PBEsol run on Y₆P₂Sb₃As (space group Cm, no. 8) finished: atomic volume = 25 Å³ per atom
SG4 run on In₂Ti₃Ta₃ (space group I4mm, no. 107) finished: atomic volume = 18 Å³ per atom